Task: estimate the r2SCAN meta-GGA result for Fe3AlH (Pm-3m).
Answer: maximum local magnetic moment 2.36 μ_B, net magnetization 1.68 T, absolute value of the spin polarization at E_F 21 % and energy by which FM order is favored over the best competing order 116 meV per magnetic atom